Calculated properties

[HSE06 ΔSCF on r²SCAN+rVV10 geometries] bare (0001) β-Si₃N₄, F atom (in CHF; bonded to C) of reacted CHF3 (split into CHF (on N) and 2 × F (on Si)), at a coverage of 0.67/nm² (remark: not checked against measurements; the surface is metastable, as it has a lower form; other products may be lower; less sure, as electrons probably drifted into a level that the hole pulls down): ΔBE(F 1s) vs. F bonded to C in CHF₃(g) = -0.67 eV
[r2SCAN] AlN (P63mc), ordered alloy with Te on 1 of 8 N sites, wurtzite structure, neutral Al8N7Te cell of symmetry P3m1, in tension along [0001], other stresses relaxed (remark: the structure may change to another form before the highest stress): transverse strain perpendicular to the loading direction and to [21̄1̄0] at 9.4% tensile strain = -1.2 %, transverse strain perpendicular to the loading direction and to [21̄1̄0] at 10% tensile strain = -0.8 %, transverse strain perpendicular to the loading direction and to [21̄1̄0] at 12.5% tensile strain = -1.1 %, transverse strain perpendicular to the loading direction and to [21̄1̄0] at 15% tensile strain = -1.3 %, transverse strain perpendicular to the loading direction and to [21̄1̄0] at 17.5% tensile strain = -1.5 %, transverse strain perpendicular to the loading direction and to [21̄1̄0] at 19% tensile strain = -1.6 %